{"formula": "In-Ga-Zn oxide (amorphous, 2:1:1 metal atomic ratio)", "case": "O atom (bonded to 2 In and 1 Ga at 1.87 to 2.16 Å), defect-free, quenched sample 5", "xc": "r²SCAN with semicore states", "remark": "such values missed their lab check; a learned potential made the glass", "electric quadrupole coupling constant C_Q of the O-17 nucleus [MHz]": 4.49}
{"formula": "In-Ga-Zn oxide (amorphous, 4:2:3 metal atomic ratio)", "case": "O atom (bonded to 3 In at 2.06 to 2.25 Å), defect-free, quenched sample 5", "xc": "HSE06 on r²SCAN geometries", "remark": "such values missed their lab check; a learned potential made the glass", "electric quadrupole coupling constant C_Q of the O-17 nucleus [MHz]": -3.42}
{"formula": "amorphous In-Ga oxide (In:Ga = 1:1)", "case": "O atom (bonded to 1 In and 2 Ga at 1.93 to 2.18 Å), defect-free, quenched sample 1", "xc": "LAK on r²SCAN geometries", "remark": "such values missed their lab check; a learned potential made the glass", "electric quadrupole coupling constant C_Q of the O-17 nucleus [MHz]": 4.60}
{"formula": "Ga2O3 in the amorphous phase", "case": "O atom (bonded to 3 Ga at 1.84 to 1.91 Å) (the higher in coupling of 2 such), defect-free, quenched sample 1", "xc": "r²SCAN with semicore states", "remark": "such values missed their lab check; a learned potential made the glass", "electric quadrupole coupling constant C_Q of the O-17 nucleus [MHz]": 5.53}
{"formula": "low-density amorphous InGaZnO4 (4.75 g/cm³)", "case": "O atom (bonded to 2 In and 1 Ga; to 2 In and 2 Ga without the defect; 2.81 Å from the defect) at an O vacancy (charge +2; the missing O was bonded to 1 In, 1 Ga and 1 Zn; nearest metals In at 2.4 Å, Zn at 2.5 Å, Ga at 3.0 Å, Ga at 3.4 Å and Zn at 3.8 Å)", "xc": "HSE06 on r²SCAN geometries", "remark": "such values missed their lab check; a learned potential made the glass; includes a lasting rearrangement of the glass", "electric quadrupole coupling constant C_Q of the O-17 nucleus [MHz]": 4.48}
{"formula": "In-Ga-Zn oxide (amorphous, 1:1:2 metal atomic ratio)", "case": "O atom (bonded to 1 In, 1 Ga and 1 Zn at 1.81 to 2.16 Å), defect-free, quenched sample 1", "xc": "HSE06 on r²SCAN geometries", "remark": "such values missed their lab check; a learned potential made the glass", "electric quadrupole coupling constant C_Q of the O-17 nucleus [MHz]": 4.93}
{"formula": "In2O3 in the amorphous phase", "case": "O atom (bonded to 4 In at 2.10 to 2.22 Å), defect-free, quenched sample 3", "xc": "r²SCAN with semicore states", "remark": "such values missed their lab check; a learned potential made the glass", "electric quadrupole coupling constant C_Q of the O-17 nucleus [MHz]": 1.92}
{"formula": "In-Ga-Zn oxide (amorphous, 1:2:1 metal atomic ratio)", "case": "O atom (bonded to 3 Ga at 1.84 to 1.93 Å) (the lower in coupling of 2 such), defect-free, quenched sample 3", "xc": "r²SCAN with semicore states", "remark": "such values missed their lab check; a learned potential made the glass", "electric quadrupole coupling constant C_Q of the O-17 nucleus [MHz]": 4.55}